At the DFT (r2SCAN) level, RuIn3 (P42/mnm) shows a ΔHf of -0.2 eV per atom.

At the hybrid DFT (HSE06) level, trigonal AlAs2Bi2In3 (P3m1) (constrained to the In3AlAs2Sb2 lattice) shows a calculated VBM–CBM gap of 0.0 eV.

According to SevenNet-l3i5 (machine-learned potential), tetragonal C2NTi3 (I4/mmm) has an elastic stiffness coefficient c44 of 156.7 GPa, a νH of 0.227, an isotropic aggregate VP of 9.711 km s⁻¹, a S-wave velocity of the polycrystalline material of 5.772 km s⁻¹ and a Debye temperature ΘD from the average sound velocity of 881.8 K.

At the hybrid DFT (HSE06) level, double perovskite Cs2F6InNa shows a softest optical mode frequency at q = 0 (negative if unstable) of 70.45 1/cm.

According to hybrid DFT (HSE06), monoclinic CsF6Ge2Rb (Pm) (constrained to the CsKGe2F6 lattice) has a softest optical mode frequency at q = 0 (negative if unstable) of 36.48 1/cm.

At the DFT-PBEsol level, rhombohedral C2GaKO6 (R-3) (remark: without LO-TO splitting) shows a highest Γ-point phonon frequency of 1404 1/cm.

At the vdW-DF level, cubic InRh3 (Pm-3m) (constrained to the Pt3In lattice) shows a softest optical mode frequency at q = 0 (negative if unstable) of 81.31 1/cm.

According to DFT (r2SCAN), rhombohedral MoO6Ta3 (R3) has a ΔHf of -2.2 eV per atom.

At the LDA (VWN) level, hexagonal CuInTi (P6_3/mmc) shows a density of states within about 0.2 eV of the Fermi energy of 0.904 states/eV per atom.

According to DFT-PBEsol, orthorhombic Au2KRbSSe (Amm2) (+1% isotropic strain within the (001) plane) has a softest optical mode frequency at q = 0 (negative if unstable) of 19.66 1/cm, an average electronic part of the relative permittivity of 4.790 and a long-wavelength refractive index n∞ averaged over polarisation directions of 2.189.

At the PET-MAD-S 1.6 (machine-learned potential) level, trigonal Br6PbRbSb (P312) shows a ΔHf of -1.2 eV per atom.

According to HSE06+BSE, tetragonal AlB3N4 (P-4m2) (at 6 GPa) has a n at 589 nm including e–h interaction of 2.153.